When ScInN2 (No. 12) is calculated with r2SCAN, the formation energy is -1.02 eV per atom.
When Pb2SSe (No. 166) is calculated with PBE, the formation energy is -0.63 eV per atom.